Simulation summary

formula; case; theory; remark; calculated Eg(doped) − Eg(undoped), taken between host-like band edges [eV]
4H-SiC:Mn (P63mc, 1.56% of Si sites, [Mn] = 7.6×10²⁰ cm⁻³); periodic array of neutral dopants, site beside 4 C (quasi-cubic), at the undoped r2SCAN lattice, site symmetry 3m, no spin-orbit coupling; DFT-r2SCAN; "not checked against measurements; another form is close in energy, and other methods may prefer it"; 0.023
F-43m AlAs containing 6.8×10²⁰ cm⁻³ of Be_Al defects (3.12% of Al sites); periodic array of neutral dopants, at the undoped r2SCAN lattice, no spin-orbit coupling; TASK on r2SCAN geometries; the same calculation in HSE06 missed its lab check; -0.022